Calculated properties

wolframite-type indium vanadate (010) surface, film thickness 5.7 Å / DFT (PBE) / E_surf: 0.18 J/m²
Ti4Fe8Sn3C [Pm-3m] / DFT (LDA) / cell volume per atom: 12.0 Å³/atom
monoclinic InP3O9 (indium metaphosphate) [#9] / DFT (PBE) / a: 13.81 angstrom / length of lattice vector b: 6.693 angstrom / length of lattice vector c: 9.849 angstrom / D_calc: 3.228 g/cm³ / average nearest-neighbor distance: 1.572 angstrom / β angle of the conventional unit cell: 127.4 ° [experimental value: density = 3.44 g/cm³ (monoclinic, calculated from lattice parameters)]
Si7C [P-43m] / MACE-MPA-0 (machine-learned potential) / formation energy from the elements: 0.17 eV per atom
orthorhombic RuIr2NiSi8 [#65] / DFT (r2SCAN) / density of states within about 0.4 eV of the Fermi energy: 0.335 states/eV per atom
rhombohedral Bi2FeAlO6 [#146] / DFT (PBE) / largest single-site spin moment (m_max): 3.931 μ_B
orthorhombic FeCo3 (110) surface [#47], film thickness 4.0 Å / DFT (PBEsol) / density of states within about 0.2 eV of the Fermi energy: 1.316 states/eV per atom / near-E_F spin polarization: -66.91 % / largest single-site spin moment (m_max): 2.680 μ_B
orthorhombic ordered Zr0.5Ti0.5Si (100) surface [#31], film thickness 7.4 Å / DFT (PBEsol) / density of states within about 0.2 eV of the Fermi energy: 0.594 states/eV per atom
orthorhombic NiP (nickel monophosphide) [#61], (010) slab, film thickness 10.3 Å / DFT (PBEsol) / average nearest-neighbor distance: 2.203 angstrom / extent of the slab's atomic coordinates along the surface normal: 8.540 angstrom / shortest interatomic distance: 2.167 angstrom
hexagonal MoVTe4 [#187], neutral vanadium vacancy, supercell size: 24 atoms, reference: pure elements / rev-vdW-DF2 / formation energy E_f: 2.01 eV
monoclinic ordered In0.75Ga0.25N (010) surface [#8], film thickness 8.6 Å / PBEsol+D3(BJ) / E_vac − E_VBM: 5.32 eV
cubic NiCu2 [#225] / DFT (PBE) / cell volume per atom: 13.9 Å³/atom